{"formula": "BaHfSe2", "sg": "P6_3/mmc", "xc": "r2SCAN+rVV10", "average volume per atom [Å^3/atom]": 25.2}
{"formula": "CsIn2Te4", "sg": "C2/m", "xc": "r2SCAN+rVV10", "volumetric mass density [g/cm3]": 4.88, "ΔE vs. competing phases [meV per atom]": 108, "cohesive energy of the solid [eV atom⁻¹]": 2.87}
{"formula": "ThH2S", "sg": "Pmmn", "xc": "r2SCAN", "shear modulus [GPa]": 47, "modulus of elasticity in tension [GPa]": 117}
{"formula": "BaSr11Fe8O24", "sg": "Cm", "xc": "r2SCAN+U", "magnetization M [μB per atom]": 0.00}